Simulation summary

| compound | space group | system | method | average surface energy of the two slab faces [J/m²] | directionally averaged mean tensile surface stress f [N/m] |
|---|---|---|---|---|---|
| Mn2RuSi | F-43m | (100) surface, ending in MnRu over MnSi and, on the other side, ending in MnSi over MnRu | DFT (r2SCAN) | 1.99 | 3.3 |
| (110) orthorhombic Sc₅Te₂ surface | Cmcm, no. 63 | terminated by Sc over Sc and Te and, on the other side, terminated by Te over Sc, Sc and Te | DFT (r2SCAN) | 0.90 | 1.8 |